NaAlSiO4 in I-4 / r2SCAN (remark: without LO-TO splitting) / highest optical phonon frequency at Γ 973 cm⁻¹
Cs2NbSCl5 in I4mm, no. 107 / r2SCAN+rVV10 (remark: without LO-TO splitting) / highest optical phonon frequency at Γ 491 cm⁻¹
CaBiO2I in Cmcm, no. 63 / HSE06 (remark: without LO-TO splitting) / highest optical phonon frequency at Γ 554 cm⁻¹
Rb2ZnTe2 (rubidium zinc telluride) in Pmmn, no. 59 / r2SCAN+rVV10 (remark: without LO-TO splitting) / highest optical phonon frequency at Γ 233 cm⁻¹